{"formula": "freestanding (111)-oriented HfO₂ thin film 5 cation layers thick, cut from the ferroelectric orthorhombic Pca2_1 phase", "case": "polar axis along c, N-for-O substitution on the positive face and H⁺ adsorption on the negative face, 1 of each per 45 Å² cell", "xc": "r2SCAN+rVV10", "remark": "not checked against measurements", "shear surface stress abs(f12) (axis 1 along the 7.11 Å lattice vector) [N/m]": 0.18}